DFT results

r²SCAN+rVV10 predicts that tetragonal BaTiO3(110)/cubic SrTiO3(100), lattice match 3 has a minimum distance across the interface d_min of 1.94 Å. r²SCAN+rVV10 predicts that cubic Ba2MgWO6(110)/tetragonal CuGaS2(101) has an ideal work of separation of 0.519 J m⁻², a minimum distance across the interface d_min of 1.64 Å and an interface dipole of -2.02 eV. r²SCAN+rVV10 gives P-3m1 Ta2C(01-11) on Pm-3m RuAl(100), fit 2 an ideal work of separation of 5.85 J m⁻², a minimum distance across the interface d_min of 2.07 Å and a work function of Ta2C minus that of RuAl of -0.115 eV. r²SCAN with HSE06 band edges gives the NbGe2–CdSe(10-10) interface (remark: this method failed a lab check: a barrier's change between two contacts on one III–V crystal; this method failed a lab check: a barrier's change between two nitrides or other such compounds on Si or Ge) an n-type Schottky barrier of -0.281 eV and a p-type Schottky barrier of 1.70 eV. r²SCAN+rVV10 gives Im-3m K(100) on I-42m NiSi3P4(100), fit 2 a minimum distance across the interface d_min of 2.94 Å and an interface dipole of -3.05 eV. r²SCAN+rVV10 with HSE06 band edges predicts that rhombohedral YI3(0001) on monoclinic Ag2ZnSiS4(010) has a valence band offset (YI3 relative to Ag2ZnSiS4) of -0.230 eV and a conduction band offset (YI3 relative to Ag2ZnSiS4) of 0.170 eV. r²SCAN+rVV10 predicts that the 2D heterostructure CdBr2/In2Se3-tet has an interlayer binding energy per unit area of 10.2 meV/Å^2, an interlayer distance of 3.55 Å and an interface dipole of -0.0264 eV. r²SCAN+rVV10 with HSE06 band edges gives cubic TiN(100) on cubic CdF2(110), lattice match 2 (remark: this method failed a lab check: a barrier's change between two metals on one substrate) an n-type Schottky barrier of 0.0308 eV and a p-type Schottky barrier of 5.19 eV. r²SCAN+D4 gives Bi2S2Se (space group Pnma, No. 62) an enthalpy of formation of -0.44 eV per atom. r²SCAN+rVV10 predicts that tetragonal IrO2(100)/cubic MgPd(110) has an ideal work of separation of 3.38 J m⁻², a minimum distance across the interface d_min of 2.07 Å and a work function of IrO2 minus that of MgPd of 1.89 eV. r²SCAN+rVV10 gives Cmcm Sr2Ta2O7(010) on P-4m2 AlInAs2(001) [zincblende (100)], fit 2 an ideal work of separation of 0.707 J m⁻², a minimum distance across the interface d_min of 2.26 Å and an interface dipole of -0.415 eV. DFT-r2SCAN predicts that an amorphous SiO2/HfO2 stack with an oxide layer whose cations are 50% holmium and 50% molybdenum (remark: a learned potential made the glass) has an extra thickness of 3.47 Å and a per-cation energy referenced to the corresponding crystalline oxide of -0.233 eV. r²SCAN+rVV10 gives Nb3SiTe6 in bilayer form an out-of-plane interlayer force constant per unit area of 62.5 GPa/nm, an interlayer shear force constant per unit area of 17.7 GPa/nm and a van der Waals gap (nucleus to nucleus) of 3.28 Å. r²SCAN+rVV10 gives cubic Al(100)/tetragonal K2MgH4(001) (remark: this method failed a lab check: work of separation) an ideal work of separation of 0.283 J m⁻². r²SCAN+rVV10 predicts that cubic NdZn(110)/orthorhombic MgNb2O6(010) has a minimum distance across the interface d_min of 2.34 Å and an interface dipole of -0.477 eV. r²SCAN+rVV10 predicts that cubic MgSe(100)/monoclinic Ba2Bi2O5(100) has an ideal work of separation of 0.635 J m⁻², a minimum distance across the interface d_min of 1.95 Å and an interface dipole of 0.882 eV.